Calculated properties

Q: What does ωB97M-V//ωB97X-D3(BJ) give for the gas-phase dissociative ionization e⁻ + SeMe(NiPr2) → Se(NiPr2)⁺ + CH3 + 2 e⁻ (remark: not checked against measurements)?
A: The 0 K thermochemical limit for the reaction is 9.48 eV.

Q: What does binary-encounter-Bethe (BEB) theory on G0W0 levels//ωB97X-D3(BJ) give for gaseous InBr2 (name: indium dibromide) (remark: not checked against measurements)?
A: The electron energy at the ionization cross section maximum is 62 eV.